DFT results

Calculations on the band of the bend of CH bonded to two C and Hf (mixed with the C-C stretch of CH bonded to two C and Hf; the highest in wavenumber of 6 such; 4 modes per cell) at the reacting site before the step O-Hf(C5H5)2Cl* + H2O → O-Hf(C5H5)2(OH)* + HCl (earlier: HfCp2Cl2 binds at O-H and loses Cl as HCl) on α-cristobalite SiO₂(101) slab bearing 4.9 single silanols (≡Si-OH) per square nanometer of surface (1.6 nm² cell) with r²SCAN+rVV10 (remark: such values missed their lab check in r2SCAN+rVV10) yield a harmonic wavenumber (intensity-weighted mean) of 1466 cm-1 and a harmonic wavenumber with D in place of H of 1352 cm-1.
Calculations on the van der Waals bilayer of monolayer H-WTe₂ on polar monolayer CuInP₂S₆ (√3×√3 on 1×1 cells, rotated by 30°, the polar layer strained to fit, the polar layer's dipole towards H-WTe2, which lies on its side with the Cu) with rev-vdW-DF2 (remark: not checked against measurements; sensitive to the choice of valence shells) yield an interlayer binding energy of 21.35 meV/Å² and an interlayer spacing between the facing atomic planes of 3.290 Å.
Calculations on SF₄ adsorbed on the clean m-HfO₂(-111) surface (coverage 0.76 per nm², intact) with ωB97M-V//r²SCAN+rVV10 (remark: not checked against measurements; at best metastable, as a reacted form is lower in r2SCAN+rVV10) yield an adsorption energy (negative if bound) of -0.91 eV.
Calculations on atomic O adsorbed on Mo(110) precovered with 1.7 acac per nm² (1.75 nm² cell, acac: acetylacetonate) with r²SCAN+rVV10//rev-vdW-DF2 (remark: the same calculation in rev-vdW-DF2 missed its lab check on clean surfaces; the search may have missed a lower arrangement of the layer; the clean surface's cell may differ in width) yield a change in adsorption energy from the clean surface (positive if weaker) of -0.11 eV.